DFT results

one Ne atom on free-standing pristine monolayer InSe, transition-state structure for through-plane transport; r²SCAN+rVV10; displacement of the most displaced sheet atom: 0.25 Å; energy cost of deforming the sheet: 0.57 eV; total m_spin: 0.00 μB